With r2SCAN+rVV10, we obtain for Rb2SiTe3 (space group C2/m, No. 12) a net magnetic moment of 0.00 μB per atom.